Simulation summary

[PET-OMat-S (machine-learned potential)] Nb-Rh compound NbRh (P2/m), P = 3 GPa: lowest optical phonon at the zone centre (negative if imaginary) = 86.09 cm⁻¹
[HSE06] Ti2N (Cmcm): density of states within about 0.2 eV of the Fermi level = 0.322 states/eV per atom
[LDA] MgCaSrPAs (Cmc21): volume = 24.5 Å³/atom
[PBEsol] HfTiO4 (hafnium titanate) (Pmc21) (remark: without LO-TO splitting): highest zone-center phonon frequency = 972 cm-1
[SevenNet-0 (machine-learned potential)] Ga4AlN4As (I-4m2) (remark: doubtful: it relaxed to a cell whose proportions differ from the given one's by over 8%): volume = 13.5 Å³/atom
[r2SCAN] Sc-Ru-Ga compound ScRuGa (Imma): volume = 16.4 Å³/atom
[PBEsol+DMFT] ScNb3Zr2 (P-62m): largest lasting moment of a d shell in the paramagnet = 0.179 μB, largest instantaneous moment of a d shell = 1.785 μB, mass enhancement of the quasiparticles = 1.096
[r2SCAN] Zr2Ag3 (P4/nmm), +2% biaxial strain in the (100) plane (remark: without LO-TO splitting): highest zone-center phonon frequency = 212 cm-1
[M08-HX] Pb3S2Se (Cmcm): calculated band gap = 3.22 eV
[LDA] TaS2H (R3m): hole mass (harmonic mean over directions) = 0.875 m_e, shear modulus (Hill average) = 40.83 GPa, Young's modulus (Hill average) = 100.3 GPa, elastic constant C11 = 259.9 GPa, elastic constant C12 = 77.50 GPa
[PBEsol] Al4NP2As (Amm2): bulk modulus = 91 GPa
[vdW-DF-cx] La-Ni-Cu compound LaNiCu2 (R3m): volume = 17.4 Å³/atom
[PBE0-1/3] CsNdO2 (R-3m), at 2 GPa: largest spin moment on one atom = 2.853 μB
[HSE06] lead tin telluride (Pb5SnTe6) (C2/m), (100) biaxial strain, ε = +2.25% (remark: without LO-TO splitting): highest zone-center phonon frequency = 104 cm-1
[HISS] Si2ZrTiO8 (Imm2): calculated smallest direct gap = 4.572 eV
[r2SCAN+D3(BJ)-ATM] Rb3TaTeSePo2 (Cm): volume = 42.2 Å³/atom